Calculated properties

formula	system	theory	remark	shift in the O K-edge absorption threshold with respect to the same atom without the defect [eV]	defect-induced shift of the same atom's O K-edge absorption centroid [eV]
In-Ga-O in the amorphous phase (In:Ga at. ratio 1:5)	O atom (neighbours Ga at 1.81 Å (which has 4 O), Ga at 1.91 Å (4 O), Ga at 2.01 Å (6 O); 3.63 Å from the defect) at an O vacancy (charge 0; the missing O was bonded to 3 Ga; nearest metals Ga at 1.4 Å, Ga at 1.8 Å, Ga at 2.2 Å, Ga at 3.4 Å and Ga at 3.4 Å)	r2SCAN with a full core hole	such values missed their lab check; a learned potential made the glass	-0.22	-0.09
amorphous In-Zn oxide (In:Zn = 1:3)	O atom (neighbours Zn at 1.91 Å (which has 3 O), Zn at 1.98 Å (4 O), Zn at 2.10 Å (4 O), In at 2.36 Å (5 O); 2.61 Å from the defect) at an O vacancy (charge 0; the missing O was bonded to 2 In and 2 Zn; nearest metals Zn at 1.8 Å, In at 2.2 Å, In at 2.2 Å, Zn at 2.4 Å and Zn at 3.1 Å)	LAK with a full core hole on r2SCAN geometries	such values missed their lab check; a learned potential made the glass; it may ionize in a larger cell	-0.33	-0.02
In-Ga-O in the amorphous phase (In:Ga at. ratio 2:1)	O atom (neighbours Ga at 1.84 Å (which has 4 O), Ga at 2.05 Å (5 O), In at 2.21 Å (6 O), In at 2.43 Å (6 O); 2.68 Å from the defect) at an O vacancy (charge 0; the missing O was bonded to 1 In and 2 Ga; nearest metals Ga at 1.5 Å, In at 2.1 Å, Ga at 2.1 Å, In at 3.0 Å and In at 3.5 Å)	LAK with a full core hole on r2SCAN geometries	such values missed their lab check; a learned potential made the glass	-0.15	0.02
In-Zn-O in the amorphous phase (In:Zn at. ratio 5:1)	O atom (of a hydroxyl; neighbours Zn at 2.04 Å (which has 5 O), In at 2.23 Å (5 O), In at 2.36 Å (6 O); H at 0.992 Å; 0.99 Å from the defect) at interstitial H (charge +1; as a hydroxyl; nearest metals Zn at 2.4 Å, In at 2.6 Å, Zn at 2.7 Å, In at 2.7 Å and In at 2.8 Å)	LAK with a full core hole on r2SCAN geometries	such values missed their lab check; a learned potential made the glass	2.27	0.81
amorphous InGaZnO4 generated with a cooling rate of 270 K/ps	O atom (neighbours Ga at 1.89 Å (which has 4 O), Ga at 1.91 Å (4 O), Ga at 1.98 Å (4 O); 1.68 Å from the defect) at an O vacancy (charge +2; the missing O was bonded to 1 In and 2 Ga; nearest metals Ga at 1.6 Å, Ga at 2.1 Å, In at 2.3 Å, In at 3.3 Å and Zn at 3.6 Å)	LAK with a full core hole on r2SCAN geometries	such values missed their lab check; a learned potential made the glass; includes a lasting rearrangement of the glass	0.07	-0.43
Ga-Zn-O in the amorphous phase (Ga:Zn at. ratio 5:1)	O atom (of a hydroxyl; neighbours Ga at 1.87 Å (which has 5 O), Ga at 1.94 Å (5 O); H at 0.994 Å; 0.99 Å from the defect) at interstitial H (charge +1; as a hydroxyl; nearest metals Ga at 2.4 Å, Ga at 2.4 Å, Ga at 2.6 Å, Zn at 2.7 Å and Zn at 3.1 Å)	LAK with a full core hole on r2SCAN geometries	such values missed their lab check; a learned potential made the glass	1.88	1.83
amorphous mixed oxide of indium, gallium and zinc in the atomic proportions 1:4:1	O atom (neighbours Ga at 1.91 Å (which has 5 O), In at 2.06 Å (5 O), In at 2.15 Å (5 O); 3.54 Å from the defect) at an O vacancy (charge 0; the missing O was bonded to 1 In, 2 Ga and 1 Zn; nearest metals Ga at 1.5 Å, Zn at 1.8 Å, In at 2.3 Å, Ga at 2.8 Å and Zn at 3.1 Å)	r2SCAN with half a core hole	such values missed their lab check; a learned potential made the glass	-0.43	0.33
Ga-Zn-O in the amorphous phase (Ga:Zn at. ratio 1:5)	O atom (of a hydroxyl; neighbours Zn at 2.01 Å (which has 4 O), Zn at 2.05 Å (4 O), Zn at 2.16 Å (4 O); H at 1.002 Å; 1.0 Å from the defect) at interstitial H (charge +1; as a hydroxyl; nearest metals Zn at 2.3 Å, Zn at 2.3 Å, Zn at 2.4 Å, Zn at 2.6 Å and Zn at 2.9 Å)	r2SCAN with a full core hole	such values missed their lab check; a learned potential made the glass	1.61	1.05
amorphous In-Zn oxide (In:Zn = 1:5)	O atom (neighbours Zn at 1.97 Å (which has 4 O), Zn at 1.98 Å (5 O), Zn at 2.07 Å (4 O), In at 2.16 Å (5 O); 2.86 Å from the defect) at an O vacancy (charge +2; the missing O was bonded to 2 In and 2 Zn; nearest metals In at 1.8 Å, Zn at 2.2 Å, Zn at 2.5 Å, In at 2.9 Å and Zn at 3.2 Å)	r2SCAN with half a core hole	such values missed their lab check; a learned potential made the glass	-2.14	-0.16
amorphous In-Ga oxide (In:Ga = 1:2)	O atom (of a hydroxyl; neighbours Ga at 1.97 Å (which has 4 O), In at 2.21 Å (6 O), In at 2.42 Å (6 O); H at 0.995 Å; 1.0 Å from the defect) at interstitial H (charge +1; as a hydroxyl; nearest metals Ga at 2.3 Å, In at 2.6 Å, In at 2.6 Å, Ga at 2.7 Å and Ga at 2.7 Å)	r2SCAN with half a core hole	such values missed their lab check; a learned potential made the glass	1.85	1.44
amorphous mixed oxide of indium, gallium and zinc in the atomic proportions 1:3:6	O atom (neighbours Zn at 1.88 Å (which has 3 O), Ga at 1.94 Å (4 O), Zn at 2.04 Å (4 O), Zn at 2.22 Å (4 O); 2.75 Å from the defect) at an O vacancy (charge +2; the missing O was bonded to 4 Zn; nearest metals Zn at 2.1 Å, Zn at 2.6 Å, Zn at 2.8 Å, Zn at 2.9 Å and Ga at 3.5 Å)	LAK with a full core hole on r2SCAN geometries	such values missed their lab check; a learned potential made the glass	-0.06	-0.24
amorphous mixed oxide of indium, gallium and zinc in the atomic proportions 2:1:1	O atom (neighbours Ga at 1.80 Å (which has 4 O), In at 2.05 Å (6 O), In at 2.16 Å (6 O); 2.2 Å from the defect) at an O vacancy (charge +2; the missing O was bonded to 1 In and 2 Ga; nearest metals Ga at 2.3 Å, In at 2.5 Å, Ga at 2.6 Å, In at 3.1 Å and In at 3.6 Å)	LAK with a full core hole on r2SCAN geometries	such values missed their lab check; a learned potential made the glass	0.01	0.15